Crystal & Space group & Case & Method & Remark & Result \\
\hline
RhAl & Pm$\bar{3}$m, no. 221 & B bound to the Al vacancy, B next to 4 Rh and 1 Al & r²SCAN & not checked against measurements & interstitial B–vacancy binding energy without zero-point correction (positive = attractive) 2.84 eV; vacancy trapping energy of interstitial boron with zero-point correction (positive when trapping is favorable) 2.90 eV \\
Ni$_{3}$Al & Pm$\bar{3}$m, no. 221 & B bound to the Ni vacancy, B next to 5 Ni & PBEsol on rescaled r2SCAN geometries & not checked against measurements; run without spin, though r2SCAN would give the crystal moments & interstitial B–vacancy binding energy without zero-point correction (positive = attractive) 0.40 eV; B–vacancy binding energy (relative to interstitial B, positive for attraction, with r2SCAN ZPE correction) 0.42 eV \\